low-density amorphous structure of InGaZnO4 at 4.75 grams per cubic centimetre, O atom (bonded to 1 In and 2 Ga; 2.90 Å from the defect) at an O vacancy (charge 0; the missing O was bonded to 1 In, 2 Ga and 1 Zn; nearest metals Ga at 1.6 Å, In at 2.1 Å, Ga at 2.2 Å, Zn at 2.5 Å and Ga at 2.9 Å) by DFT (r2SCAN) (remark: such values missed their lab check; a learned potential made the glass) -> ¹⁷O C_Q 5.69 MHz, EFG asymmetry parameter η 0.15